DFT results

Rb3ErBi2S6 (C2/m); r2SCAN+rVV10 (remark: 4f levels left out); calculated electronic band gap Eg with SOC included 1.80 eV; calculated SOC-corrected minimum direct gap 1.80 eV